{"formula": "single gold atom on the (0001) face of hafnium", "xc": "RPBE", "remark": "the same calculation in r2SCAN+rVV10 missed its lab check on barriers; the slab's magnetism may be an artefact", "Ea for hopping along the fast-diffusion direction [eV]": 0.208}
{"formula": "single iron atom on the (100) face of rhodium", "xc": "RPBE", "remark": "the same calculation in r2SCAN+rVV10 missed its lab check on barriers", "Ea for hopping along the fast-diffusion direction [eV]": 0.800, "exchange diffusion barrier with a surface atom [eV]": 1.159}
{"formula": "individual manganese atom adsorbed on Si(111) whose outermost atoms are each terminated by one fluorine atom", "xc": "DFT (PBEsol)", "remark": "the same calculation in r2SCAN+rVV10 missed its lab check on barriers; functionals disagree on its spin; an idealized termination", "Ea for hopping along the fast-diffusion direction [eV]": 0.183}
{"formula": "a single W adatom on Mo(110) under 3% of biaxial compression", "xc": "DFT (PBEsol)", "remark": "not checked against measurements", "Ea for hopping along the fast-diffusion direction [eV]": 0.699}
{"formula": "single Mo atom adsorbed on monolayer 1T-PtSe2", "xc": "r2SCAN+rVV10", "remark": "this method missed its lab check on barriers; the adatom is metastable, as it's lower once it enters or rearranges the surface; it may sink or react before it hops; assumes that the spin changes freely along the path", "Ea for hopping along the fast-diffusion direction [eV]": 0.631}
{"formula": "single W adatom on the Cu(111) surface alloy with 25 at.% Sb in the outermost layer", "xc": "RPBE", "remark": "not checked against measurements; the adatom is metastable, as it's lower once it enters or rearranges the surface; functionals disagree on its spin; the added element's arrangement is assumed", "Ea for hopping along the fast-diffusion direction [eV]": 0.529, "exchange diffusion barrier with a surface atom [eV]": 0.720}
{"formula": "isolated Pt adatom on clean m-HfO2(-111)", "xc": "rev-vdW-DF2", "remark": "the same calculation in r2SCAN+rVV10 missed its lab check on barriers; the adatom is metastable, as it's lower once it enters or rearranges the surface", "Ea for hopping along the fast-diffusion direction [eV]": 0.738}
{"formula": "isolated Co adatom on 2 ML of pseudomorphic Cu on Ir(111)", "xc": "DFT (PBEsol)", "remark": "not checked against measurements; the added element's arrangement is assumed", "Ea for hopping along the fast-diffusion direction [eV]": 0.148, "exchange diffusion barrier with a surface atom [eV]": 0.064}
{"formula": "isolated Ru_ad on Pt(111) with a 1/4 ML I adlayer", "xc": "RPBE", "remark": "not checked against measurements; the adatom is only metastable, as it can enter the surface; the adatom is metastable, as it's lower once it enters or rearranges the surface; it may sink or react before it hops; functionals disagree on its spin; the added element's arrangement is assumed", "Ea for hopping along the fast-diffusion direction [eV]": 0.371}
{"formula": "single yttrium atom on the (100) face of palladium", "xc": "RPBE", "remark": "the same calculation in r2SCAN+rVV10 missed its lab check on barriers; the program warned about an electronic state; the slab's magnetism may be an artefact", "Ea for hopping along the fast-diffusion direction [eV]": 0.660, "exchange diffusion barrier with a surface atom [eV]": 0.710}
{"formula": "C_1 on monolayer MoTe2", "xc": "HSE06//r2SCAN+rVV10", "remark": "the same calculation in r2SCAN+rVV10 missed its lab check on barriers; the adatom is metastable, as it's lower once it enters or rearranges the surface; it may sink or react before it hops; assumes that the spin changes freely along the path", "Ea for hopping along the fast-diffusion direction [eV]": 1.922}
{"formula": "single Cu adatom on the Al(111) surface alloy with 25 at.% Ru in the outermost layer", "xc": "r2SCAN+rVV10", "remark": "not checked against measurements; the adatom is metastable, as it's lower once it enters or rearranges the surface; the adatom is partly embedded, or the surface buckles under it; the added element's arrangement is assumed", "Ea for hopping along the fast-diffusion direction [eV]": 0.908}
{"formula": "isolated Co(ads) on biaxially strained Ag(111) (ε = −3%, compressive)", "xc": "DFT (PBEsol)", "remark": "not checked against measurements", "Ea for hopping along the fast-diffusion direction [eV]": 0.054}
{"formula": "Y_1 on clean InP(110)", "xc": "HSE06//r2SCAN+rVV10", "remark": "the same calculation in r2SCAN+rVV10 missed its lab check on barriers; the adatom is metastable, as it's lower once it enters or rearranges the surface; it may sink or react before it hops; it lies within the top layers, so is no ordinary adatom", "Ea for hopping along the fast-diffusion direction [eV]": 0.839, "adatom migration barrier for hopping in the second most favorable direction [eV]": 1.468}
{"formula": "single Cu adatom on the Ta(110) surface alloy with 25 at.% Bi in the outermost layer", "xc": "DFT (PBEsol)", "remark": "not checked against measurements; the adatom is metastable, as it's lower once it enters or rearranges the surface; probably depends on the cell's size; the added element's arrangement is assumed", "Ea for hopping along the fast-diffusion direction [eV]": 0.827}
{"formula": "Y_1 on clean MgO(100)", "xc": "r2SCAN+rVV10", "remark": "this method missed its lab check on barriers", "Ea for hopping along the fast-diffusion direction [eV]": 0.722}
{"formula": "a single Bi adatom on bare tetragonal W2N(001), of the β-Mo2N type", "xc": "r2SCAN+rVV10", "remark": "this method missed its lab check on barriers; the slab's magnetism may be an artefact; the surface is metastable, as it has a lower form", "Ea for hopping along the fast-diffusion direction [eV]": 1.576}
{"formula": "a single Sn adatom on monolayer WS2", "xc": "rev-vdW-DF2", "remark": "the same calculation in r2SCAN+rVV10 missed its lab check on barriers", "Ea for hopping along the fast-diffusion direction [eV]": 0.282}
{"formula": "O_1 on clean InAs(110)", "xc": "rev-vdW-DF2", "remark": "the same calculation in r2SCAN+rVV10 missed its lab check on barriers; the saddle lies beneath the surface", "Ea for hopping along the fast-diffusion direction [eV]": 1.368, "adatom migration barrier for hopping in the second most favorable direction [eV]": 1.584}
{"formula": "single vanadium atom on the (10-10) face of ruthenium", "xc": "DFT (PBEsol)", "remark": "the same calculation in r2SCAN+rVV10 missed its lab check on barriers", "Ea for hopping along the fast-diffusion direction [eV]": 0.282, "adatom migration barrier for hopping in the second most favorable direction [eV]": 0.875}
{"formula": "single Si adatom on α-quartz SiO2(0001) with 9.7 geminal silanols per nm²", "xc": "r2SCAN+rVV10", "remark": "this method missed its lab check on barriers; the adatom is only metastable, as it can react with the surface", "Ea for hopping along the fast-diffusion direction [eV]": 0.596}
{"formula": "single Y adatom on θ-TaN(0001) carrying a complete NH layer on the next N sites", "xc": "rev-vdW-DF2", "remark": "the same calculation in r2SCAN+rVV10 missed its lab check on barriers; it has partly or wholly broken a bond of the surface; an idealized termination", "Ea for hopping along the fast-diffusion direction [eV]": 1.393}
{"formula": "isolated Mn(ads) on biaxially strained Au(111) (ε = −1.5%, compressive)", "xc": "DFT (PBEsol)", "remark": "not checked against measurements", "Ea for hopping along the fast-diffusion direction [eV]": 0.082, "exchange diffusion barrier with a surface atom [eV]": 0.769}
{"formula": "single hafnium atom on the (0001) face of magnesium", "xc": "DFT (PBEsol)", "remark": "the same calculation in r2SCAN+rVV10 missed its lab check on barriers; a lower site may have been missed; the adatom is partly embedded, or the surface buckles under it", "Ea for hopping along the fast-diffusion direction [eV]": 0.126}